SCAN+rVV10 gives ordered Ba0.5Sr0.5Sc2O4 [P-31m] a volume of 16.5 Å³ per atom.

DFT (PBEsol) gives GdSH [P4/nmm] (at p = 6 GPa) a volume of 14.3 Å³ per atom.

WC predicts that PdPt7 [Fm-3m] has a density of states within about 0.2 eV of the Fermi level of 1.898 states/eV per atom.

DFT (PBEsol) predicts that GaGeTe3 [P21/m] has a volume of 28.2 Å³ per atom.

TASK predicts that Cu2Sb-type MnAlGe [P4/nmm] (-1% uniaxial strain along [100]) has a density of states within about 0.2 eV of the Fermi level of 0.410 states/eV per atom, a spin polarisation near the Fermi level of -27.19 % and a largest spin moment on one atom of 3.139 μB. Experiment gives unstrained MnAlGe (Cu2Sb type, P4/nmm) an ordered moment of 1.7 μB (for Mn, M(I) site).

DFT (PBEsol) gives CoMn2Ge [P4/mmm] ((001) biaxial strain, ε = +1.5%) a density of states within about 0.2 eV of the Fermi level of 0.823 states/eV per atom, a mean Fermi velocity of 2.215 10⁵ m/s, a spin polarisation near the Fermi level of -25.86 %, a largest spin moment on one atom of 2.232 μB, an orbital moment of the most magnetic element of 0.020 μB and an energy relative to the unstrained cell of 4.342 meV/atom.

hybrid DFT (HSE06) gives KAsS3 [Immm] (remark: doubtful) a mean electron mass of 1.16 electron masses.

DFT (PBEsol) gives LiIn2BiSe2 [I-4m2] a bulk modulus of 32 GPa.

DFT (r2SCAN) gives In4SiS3 [Pmmm] a density of states within about 0.4 eV of the Fermi level of 0.277 states/eV per atom.

HSE06+D3 predicts that C4Cl3CoO4Pb [R3] (on the lattice of C4Cl3CoO4Sn) has a calculated smallest direct gap of 3.560 eV.

AM05 predicts that Ga2CuPS2 [I-4m2] has an energy of formation of -0.49 eV per atom.

LAK predicts that TiCsSe2 [C2/c] ((100) biaxial strain, ε = -2%) has a net moment of 0.25 μB per atom.

DFT (PBEsol) gives Co7Nb6 [R-3m] (in the Nb6Pd7 lattice) a net moment of 0.16 μB per atom.

N12 gives Zn2CuV [P4/mmm] (remark: not the ground state) a density of states within about 0.2 eV of the Fermi level of 0.919 states/eV per atom, a mean Fermi velocity of 2.636 10⁵ m/s, a spin polarisation near the Fermi level of -24.58 %, a shear modulus (Hill average) of 54.94 GPa, a Young's modulus (Hill average) of 141.9 GPa and an elastic constant C11 of 152.7 GPa.

r2SCAN-L predicts that FeWTa2 [P4/mmm] (FM state) has a net moment of 0.19 μB per atom.

hybrid DFT (HSE06) predicts that InLaTeSe [Pm] has a density of 6.600 g/cm³, a mean distance to the nearest neighbour of 2.912 Å, a lattice constant a of 4.299 Å, a lattice constant b of 13.73 Å, a lattice constant c of 6.250 Å and a β of the conventional cell of 109.7 °.

DFT-LDA predicts that carbon diselenide [P42/mnm] has a calculated band gap of 2.49 eV.

PET-MAD-S 1.6+D3(BJ) (machine-learned potential) predicts that TlGaCl6 [C2] has a volume of 25.3 Å³ per atom.

DFT (PBEsol) predicts that CdAu2GeS4 [Pmn21] ((100) biaxial strain, ε = -1.6%) has a mean electron mass of 0.51 electron masses.

DFT (r2SCAN) predicts that Co3RuNbTa [R3m] ((11-20) biaxial strain, ε = +0.8%) has a density of states within about 0.2 eV of the Fermi level of 0.933 states/eV per atom, a spin polarisation near the Fermi level of -1.52 % and a largest spin moment on one atom of 1.534 μB.

TASK gives CuHfF6 [R-3m] (in the HfAgF6 lattice) a density of states within about 0.2 eV of the Fermi level of 0.535 states/eV per atom, a spin polarisation near the Fermi level of -100 % and a largest spin moment on one atom of 0.811 μB.

HSE06+D3(BJ) gives C6H2F4O2 [P21/c] ((010) biaxial strain, ε = +3%) (remark: doubtful) a hole mass (harmonic mean over directions) of 3.095 m_e.

DFT (r2SCAN) gives Fe2MnGe3 [Cmmm] an energy of formation of -0.04 eV per atom.

DFT (PBEsol) predicts that In4SiS4 [Cc] has an energy of formation of -0.43 eV per atom.